Calculated properties

| Compound | Symmetry | Case | Method | Remark | Result |
|---|---|---|---|---|---|
| tetragonal Pt3Cu4 | I4/mmm, tetragonal | - | PBEsol | - | mean density of states in a window of roughly ±0.2 eV centred on E_F 0.643 states/eV per atom |
| Mg3PtPd2Ga3 | P-62m | (10-10) surface, 12.0 Å film | r2SCAN | doubtful | mean density of states in a window of roughly ±0.2 eV centred on E_F 0.403 states/eV per atom |
| PtTe5 | - | film, in (100) orientation,, ≈10-Å-thick layer | HSE12s+SOC | - | mean density of states in a window of roughly ±0.2 eV centred on E_F 0.502 states/eV per atom |
| orthorhombic HfCoAl2 | Cmcm, orthorhombic | (001) face, slab thickness = 9.9 Å | mBEEF | - | mean density of states in a window of roughly ±0.2 eV centred on E_F 0.455 states/eV per atom |
| monoclinic Ba2Sr3Ca4 | C2/m, monoclinic | - | r2SCAN+SOC | - | mean density of states in a window of roughly ±0.2 eV centred on E_F 1.249 states/eV per atom |
| monoclinic VTaC2 | C2/m, monoclinic | (100) face, slab thickness = 6.5 Å | PBEsol | - | mean density of states in a window of roughly ±0.2 eV centred on E_F 0.517 states/eV per atom |
| tetragonal ScMo2Al4 | I4/mmm, tetragonal | - | HSE06 | - | mean density of states in a window of roughly ±0.2 eV centred on E_F 0.339 states/eV per atom |
| orthorhombic LaRhSn2 | Cmcm, orthorhombic | (001) face, slab thickness = 4.6 Å | rev-vdW-DF2 | - | mean density of states in a window of roughly ±0.2 eV centred on E_F 0.861 states/eV per atom |
| tetragonal Hf3RuZn2 | P4/mmm, tetragonal | - | N12 | - | mean density of states in a window of roughly ±0.2 eV centred on E_F 0.366 states/eV per atom |
| hexagonal Mg3Y3Ir2Au | P-62m, hexagonal | - | optB88-vdW | - | mean density of states in a window of roughly ±0.2 eV centred on E_F 0.643 states/eV per atom |
| trigonal Zr4CSb2As | P-3m1, trigonal | (11-20) face, slab thickness = 9.0 Å | HSE12s | - | mean density of states in a window of roughly ±0.2 eV centred on E_F 0.368 states/eV per atom |
| B19 TiAu | Pmma | (100) surface, 4.6 Å film | PBEsol+SOC | - | mean density of states in a window of roughly ±0.2 eV centred on E_F 1.316 states/eV per atom; largest atomic spin magnetic moment 0.965 μB; magnitude of the largest atomic orbital magnetic moment 0.020 μB |
| Co3Ga4 | R-3m | (0001) surface, 12.8 Å film | PBEsol | - | mean density of states in a window of roughly ±0.2 eV centred on E_F 0.664 states/eV per atom |
| CaCuP2 | - | film, in (100) orientation,, ca. 10 Å thick, in the ordered crystal's own setting, outermost Ca sites occupied by La | LDA | - | mean density of states in a window of roughly ±0.2 eV centred on E_F 0.445 states/eV per atom; largest atomic spin magnetic moment 0.000 μB |
| tetragonal WFe5Al4 | P4/mmm, tetragonal | (101) face, slab thickness = 5.6 Å | HSE06 | - | mean density of states in a window of roughly ±0.2 eV centred on E_F 0.232 states/eV per atom; spin polarisation in the vicinity of the Fermi level 16.61 %; largest atomic spin magnetic moment 3.017 μB |
| tetragonal HfTiMoPd | P4mm, tetragonal | - | mBEEF | - | mean density of states in a window of roughly ±0.2 eV centred on E_F 0.632 states/eV per atom; ⟨v_F⟩ 3.786 10⁵ m/s |
| Sr2AgAl | P21/m | - | LDA | - | mean density of states in a window of roughly ±0.2 eV centred on E_F 0.732 states/eV per atom |
| orthorhombic Hf6Fe5Co | Immm, orthorhombic | (001) face, slab thickness = 19.8 Å | r2SCAN | - | mean density of states in a window of roughly ±0.2 eV centred on E_F 0.507 states/eV per atom; spin polarisation in the vicinity of the Fermi level 4.08 %; largest atomic spin magnetic moment 2.349 μB |
| MoPt | P4/mmm | (101) surface, 9.0 Å film | HSE06 | - | mean density of states in a window of roughly ±0.2 eV centred on E_F 0.652 states/eV per atom |
| monoclinic Co5Ni2 | C2/m, monoclinic | - | vdW-DF2 | - | mean density of states in a window of roughly ±0.2 eV centred on E_F 1.035 states/eV per atom; spin polarisation in the vicinity of the Fermi level -69.81 %; largest atomic spin magnetic moment 1.602 μB |
| Ti3PN | Cmcm | - | HSE06 | - | mean density of states in a window of roughly ±0.2 eV centred on E_F 0.320 states/eV per atom |
| Hf2NbCN2 | I4mm | (110) surface, 9.0 Å film | rMS-RPBEl | - | mean density of states in a window of roughly ±0.2 eV centred on E_F 0.318 states/eV per atom |
| rhombohedral Hf2InN | R3m, rhombohedral | (11-20) face, slab thickness = 6.4 Å | HSE06 | - | mean density of states in a window of roughly ±0.2 eV centred on E_F 0.389 states/eV per atom |
| NiGeP3 | Cc | (010) surface, 5.3 Å film | r2SCAN | - | mean density of states in a window of roughly ±0.2 eV centred on E_F 0.530 states/eV per atom |
| ZrAgAl | - | film, in (001) orientation,, ca. 11 Å thick, in the ordered crystal's own setting, outermost Ag sites occupied by Au | PBEsol | - | mean density of states in a window of roughly ±0.2 eV centred on E_F 0.643 states/eV per atom |
| hexagonal Ti2ZnN | P63/mmc, hexagonal | (10-10) face, slab thickness = 7.8 Å | HSE06 | - | mean density of states in a window of roughly ±0.2 eV centred on E_F 0.588 states/eV per atom |
| tetragonal MgTiTa | P4/nmm, tetragonal | (110) face, slab thickness = 9.2 Å | HSE06 | - | mean density of states in a window of roughly ±0.2 eV centred on E_F 0.718 states/eV per atom |
| HfCuSi2 | - | film, in (100) orientation,, thickness ≈ 7 Å, Au substituted for the outermost Cu | LDA | - | mean density of states in a window of roughly ±0.2 eV centred on E_F 0.553 states/eV per atom |
| orthorhombic La3Al2Sn2 | Immm, orthorhombic | (010) face, slab thickness = 9.1 Å | HSE06 | - | mean density of states in a window of roughly ±0.2 eV centred on E_F 0.666 states/eV per atom |
| hexagonal La6AlSb2 | P-62m, hexagonal | - | PBEsol | - | mean density of states in a window of roughly ±0.2 eV centred on E_F 1.219 states/eV per atom; polycrystalline shear modulus in the Voigt-Reuss-Hill approximation 17.65 GPa; E_VRH 47.52 GPa; elastic stiffness constant C11 72.57 GPa; elastic stiffness constant C12 35.73 GPa; elastic stiffness constant C13 44.79 GPa |
| orthorhombic SrCuO2 | Cmcm, orthorhombic | - | PBEsol | - | mean density of states in a window of roughly ±0.2 eV centred on E_F 0.170 states/eV per atom |
| orthorhombic SrZn3 | Pmmn, orthorhombic | (100) face, slab thickness = 8.6 Å | HISS | - | mean density of states in a window of roughly ±0.2 eV centred on E_F 0.425 states/eV per atom |